DFT results

* Ce4CuOS6 in P63mc: r²SCAN energy of formation -2.31 eV per atom
* Ba3Np2O7 in I4/mmm, No. 139: r2SCAN+U energy of formation -3.32 eV per atom
* HfTaCu2Si4 in P4mm: r²SCAN energy of formation -0.42 eV per atom
* AsBa2Ge3Ru4 in Amm2, No. 38: r²SCAN energy of formation -0.59 eV per atom
* AgCl8Ga2Tl in R-3, No. 148: r2SCAN+rVV10 energy of formation -1.30 eV per atom
* Cu2O5Rb6 in Cm, No. 8: r²SCAN energy of formation -1.12 eV per atom
* Ni2IrPt in P4/mmm: r²SCAN energy of formation -0.04 eV per atom
* SrCaAg10 in Pmmm: r²SCAN energy of formation -0.17 eV per atom
* MgO4V2 in C2/c, No. 15: r2SCAN+U energy of formation -2.64 eV per atom
* RbKNaH3 in P21/m: r²SCAN energy of formation -0.26 eV per atom
* BiFO3Te in Pca21, No. 29: r²SCAN energy of formation -1.52 eV per atom
* LiSe3TlZr in P21/m, No. 11: r2SCAN+rVV10 energy of formation -1.25 eV per atom
* Mn5Ge3 in I4/mcm: r²SCAN energy of formation -0.17 eV per atom
* Li2NbRbS4 in I-42m, No. 121: r2SCAN+rVV10 energy of formation -1.35 eV per atom
* Rh2Y2Zn in C2/c, No. 15: r²SCAN energy of formation -0.79 eV per atom
* AsAu3Ba2Sn4 in P-4m2, No. 115: r²SCAN energy of formation -0.61 eV per atom